bilayer of α-In2Se3-type In2Te3 (fourfold side down) on α-In2Se3-type In2Te3 (fourfold side up) with its upper layer shifted 1/6 of the cell's long diagonal from AcBbA AcCbA stacking, sites lettered from the bottom, anions in capitals, AcBbA BaAcB is at 1/3 / r²SCAN+rVV10 (remark: not checked against measurements) / energy relative to AcBbA BaAcB stacking: 46.99 meV per unit cell / interlayer spacing between the facing atomic planes: 3.536 Å